Computed values

## B2 YAu
r2SCAN results
total DOS at the Fermi energy calculated with SOC: 0.49 per eV per atom

## LiBa2GeH [P2_1/m, #11]
r2SCAN+rVV10 results
1s orbital population per H atom (occupied states): 1.6
mean energy of the filled hydrogen 1s states measured from the valence band edge: -3.91 eV